First-principles data

Calculations on Pt3FeCa2Ge4 [P-4m2] with r2SCAN meta-GGA (remark: metallic, and in good metals electrons carry most of the heat) yield a bulk over shear modulus of 3.60, a longitudinal sound speed of 4.09 km/s, a transverse sound speed of 1.84 km/s, a mean sound speed of 2.08 km/s, a Debye temperature of 234 K and a minimum lattice thermal conductivity of 0.62 W/(m K). Calculations on Zn2CuBaF8 [P-1] with r2SCAN meta-GGA yield a bulk over shear modulus of 2.20, a longitudinal sound speed of 3.87 km/s, a transverse sound speed of 2.06 km/s, a mean sound speed of 2.30 km/s, a Debye temperature of 280 K and a minimum lattice thermal conductivity of 0.75 W/(m K). With r2SCAN+rVV10, we obtain for Sr7CaN3 [P3m1] (remark: metallic, and in good metals electrons carry most of the heat) a bulk over shear modulus of 2.43, a longitudinal sound speed of 3.54 km/s, a transverse sound speed of 1.82 km/s, a mean sound speed of 2.04 km/s, a Debye temperature of 192 K and a minimum lattice thermal conductivity of 0.40 W/(m K). Calculations on Mn2Fe [I4/mmm] with r2SCAN meta-GGA (remark: metallic, and in good metals electrons carry most of the heat) yield a bulk over shear modulus of 2.40, a longitudinal sound speed of 4.65 km/s, a transverse sound speed of 2.41 km/s, a mean sound speed of 2.69 km/s, a Debye temperature of 341 K and a minimum lattice thermal conductivity of 0.95 W/(m K). Calculations on Sc4ZrIr5 [P4/mmm] with r2SCAN meta-GGA (remark: metallic, and in good metals electrons carry most of the heat) yield a bulk over shear modulus of 2.35, a longitudinal sound speed of 4.80 km/s, a transverse sound speed of 2.50 km/s, a mean sound speed of 2.80 km/s, a Debye temperature of 325 K and a minimum lattice thermal conductivity of 0.83 W/(m K). Calculations on Al7S10 [R32] with r2SCAN meta-GGA yield a bulk over shear modulus of 1.19, a longitudinal sound speed of 4.98 km/s, a transverse sound speed of 3.13 km/s, a mean sound speed of 3.45 km/s, a Debye temperature of 362 K and a minimum lattice thermal conductivity of 0.78 W/(m K). Calculations on Cu3MnTi4 [P4/mmm] with r2SCAN meta-GGA (remark: metallic, and in good metals electrons carry most of the heat) yield a bulk over shear modulus of 2.89, a longitudinal sound speed of 5.79 km/s, a transverse sound speed of 2.82 km/s, a mean sound speed of 3.17 km/s, a Debye temperature of 391 K and a minimum lattice thermal conductivity of 1.1 W/(m K). With r2SCAN meta-GGA, we obtain for Zn3AuPt2Y3 [P-62m] (remark: metallic, and in good metals electrons carry most of the heat) a bulk over shear modulus of 3.09, a longitudinal sound speed of 3.93 km/s, a transverse sound speed of 1.87 km/s, a mean sound speed of 2.10 km/s, a Debye temperature of 232 K and a minimum lattice thermal conductivity of 0.58 W/(m K). Calculations on Zn2PtO4 [Imma] with r2SCAN meta-GGA yield a bulk over shear modulus of 3.00, a longitudinal sound speed of 5.45 km/s, a transverse sound speed of 2.62 km/s, a mean sound speed of 2.95 km/s, a Debye temperature of 392 K and a minimum lattice thermal conductivity of 1.2 W/(m K). Calculations on Al4Ti2Hf3 [C2/m] with r2SCAN meta-GGA (remark: metallic, and in good metals electrons carry most of the heat) yield a bulk over shear modulus of 1.54, a longitudinal sound speed of 5.41 km/s, a transverse sound speed of 3.19 km/s, a mean sound speed of 3.53 km/s, a Debye temperature of 400 K and a minimum lattice thermal conductivity of 0.95 W/(m K). Calculations on BaMg2Au2Sn2 [R-3m] with r2SCAN meta-GGA (remark: metallic, and in good metals electrons carry most of the heat) yield a bulk over shear modulus of 2.12, a longitudinal sound speed of 3.38 km/s, a transverse sound speed of 1.82 km/s, a mean sound speed of 2.03 km/s, a Debye temperature of 206 K and a minimum lattice thermal conductivity of 0.46 W/(m K). With r2SCAN meta-GGA, we obtain for Zn4Cu3Ni [P4/mmm] (remark: metallic, and in good metals electrons carry most of the heat) a bulk over shear modulus of 3.39, a longitudinal sound speed of 4.76 km/s, a transverse sound speed of 2.19 km/s, a mean sound speed of 2.47 km/s, a Debye temperature of 319 K and a minimum lattice thermal conductivity of 0.96 W/(m K). Calculations on C12H21N2NaS [P-1] with r2SCAN+rVV10 yield a bulk over shear modulus of 2.16, a longitudinal sound speed of 3.84 km/s, a transverse sound speed of 2.06 km/s, a mean sound speed of 2.30 km/s, a Debye temperature of 330 K and a minimum lattice thermal conductivity of 1.0 W/(m K). With r2SCAN+rVV10, we obtain for C23H27BrO4 [P1] a bulk over shear modulus of 2.10, a longitudinal sound speed of 3.59 km/s, a transverse sound speed of 1.94 km/s, a mean sound speed of 2.16 km/s, a Debye temperature of 307 K and a minimum lattice thermal conductivity of 0.94 W/(m K). With r2SCAN meta-GGA, we obtain for full-Heusler Fe2TaAl [Fm-3m] a bulk over shear modulus of 1.48, a longitudinal sound speed of 6.58 km/s, a transverse sound speed of 3.92 km/s, a mean sound speed of 4.34 km/s, a Debye temperature of 556 K and a minimum lattice thermal conductivity of 1.5 W/(m K). With r2SCAN meta-GGA, we obtain for SrAgAl3 [I4mm] (remark: metallic, and in good metals electrons carry most of the heat) a bulk over shear modulus of 1.69, a longitudinal sound speed of 5.21 km/s, a transverse sound speed of 3.00 km/s, a mean sound speed of 3.33 km/s, a Debye temperature of 355 K and a minimum lattice thermal conductivity of 0.80 W/(m K).